First-principles data

* In5PAs4 in Cm: PBEsol+D3(BJ) theoretical HOMO-LUMO energy gap ΔE<sub>HL</sub> 0.000 eV
* Sn<sub>2</sub>GeSi<sub>5</sub> in #8, Va<sub>Sn</sub> (q = 0) defect (site 3 of 4), 48 atoms/cell: r²SCAN theoretical HOMO-LUMO energy gap ΔE<sub>HL</sub> 0.000 eV
* In<sub>2</sub>AlP<sub>2</sub>Sb in #156: HSEsol theoretical HOMO-LUMO energy gap ΔE<sub>HL</sub> 0.131 eV
* WMo<sub>3</sub>S<sub>3</sub>Se<sub>5</sub> in #156, Cl<sub>S</sub> defect (site 2 of 3), on 1 of 9 sublattice sites: PBE+D3(BJ) theoretical HOMO-LUMO energy gap ΔE<sub>HL</sub> 0.000 eV
* SnSi<sub>5</sub>C<sub>6</sub> in #156, Va<sub>C</sub> (q = 0) defect (site 4 of 6), 48 atoms/cell: PBEsol theoretical HOMO-LUMO energy gap ΔE<sub>HL</sub> 0.000 eV
* CsAgO in #139, P<sub>O</sub> defect, on 1 of 12 sublattice sites: B3LYP theoretical HOMO-LUMO energy gap ΔE<sub>HL</sub> 2.170 eV, total spin magnetic moment of the cell 1 μB, largest atomic spin magnetic moment 0.328 μB
* MnCr<sub>2</sub>O<sub>4</sub> in #227, Cr<sub>Mn</sub> (q = 0) defect, 28 atoms/cell: r²SCAN theoretical HOMO-LUMO energy gap ΔE<sub>HL</sub> 0.000 eV
* BiSbSeTe2 in P-1: PBE+D4 theoretical HOMO-LUMO energy gap ΔE<sub>HL</sub> 0.156 eV
* Hf3ZrSe8 in P2/m, neutral Hf vacancy (site 1 of 3), 24-atom cell: vdW-DF-C09 theoretical HOMO-LUMO energy gap ΔE<sub>HL</sub> 0.000 eV
* SiGe<sub>3</sub> in #187, Va<sub>Ge</sub> (q = 0) defect (site 1 of 3), 32 atoms/cell: PBEsol theoretical HOMO-LUMO energy gap ΔE<sub>HL</sub> 0.000 eV
* In<sub>3</sub>P<sub>2</sub>Sb in #3, P<sub>i</sub> (q = 0) defect, 24 atoms/cell: PBEsol theoretical HOMO-LUMO energy gap ΔE<sub>HL</sub> 0.000 eV
* Cd<sub>5</sub>HgSe<sub>5</sub>Te in #156, Li<sub>Cd</sub> defect (site 4 of 5), on 1 of 15 sublattice sites: PBEsol theoretical HOMO-LUMO energy gap ΔE<sub>HL</sub> 0.000 eV
* Cu<sub>3</sub>TeS<sub>3</sub>Cl in #8, Cd<sub>Cu</sub> defect (site 2 of 2), doped with 16.7% cadmium and biaxially strained by -1.6% in the (10-10) plane: PBE theoretical HOMO-LUMO energy gap ΔE<sub>HL</sub> 0.000 eV
* WMo<sub>3</sub>SeTe<sub>7</sub> in #156, W<sub>Te</sub> (q = 0) defect (site 5 of 7), 36 atoms/cell: PBEsol theoretical HOMO-LUMO energy gap ΔE<sub>HL</sub> 0.000 eV
* PbSnSTe in #160, Va<sub>S</sub> (q = 0) defect, 28 atoms/cell: LDA theoretical HOMO-LUMO energy gap ΔE<sub>HL</sub> 0.030 eV
* ZnIn2S4, neutral Zn vacancy in a sheet, 28-atom cell: rVV10 (remark: doubtful: the moment doesn't fit the electron count, so bands are partly filled on this k-mesh) theoretical HOMO-LUMO energy gap ΔE<sub>HL</sub> 0.000 eV